Formula  Space group  Method  Result  observed
Sr2Ir2Ga3  C2/m  r²SCAN  permittivity at 633 nm (ε1) -3.9; permittivity at 633 nm (ε2) 13  -
goosecreekite (CaAl<sub>2</sub>Si<sub>6</sub>O<sub>16</sub>·5H<sub>2</sub>O)  -  r2SCAN shifted to the HSE06 gap  refractive index at long wavelengths 1.49; electronic permittivity 2.22; refractive index at 589 nm 1.50; birefringence at long wavelengths 0.009; birefringence at 589 nm 0.009; Abbe number 84  refractive index 1.498 (goosecreekite, at 589 nm)